{"compound": "monoclinic zirconium oxide", "space_group": "P2_1/c", "system": "lanthanum substituting for zirconium (La_Zr), charge +2, spin 3/2, about C1 symmetry, nucleus: Zr with 7 O at 2.03 to 2.33 Å, 5.72 Å from the atom with the most spin", "method": "PBEsol on HSE06 geometries", "remark": "a lower, rearranged state exists", "quadrupole interaction constant eQV_zz/h for zirconium-91 [MHz]": 24.2, "spin-up minus spin-down electron count in the atom's Voronoi cell [electrons]": 0.006}